DFT results

We ran DFT (r2SCAN) on Y2NiPdGe (Imm2) and found that its density of states within about 0.2 eV of the Fermi level is 0.660 states/eV per atom.
We ran DFT (r2SCAN) on Sc5IrGa2 (I4/mmm) (keeping the Ti5IrGa2 lattice) and found that its bulk modulus is 191 GPa.